Computed values

am-HfO₂ with 6.7 F per nm² of surface, ligand transfer F* + Si(CH3)4 → CH3* + SiF(CH3)3, which hands CH3 to a top Hf atom (originally bonded to 5 F and 1 O), 1.19 nm² cell
functional: r2SCAN+rVV10
remark: one patch of a glass that a learned potential made; the surface is metastable, as it has a lower form
equilibrium length of the newly formed C-Hf bond in the optimized product structure: 2.19 Å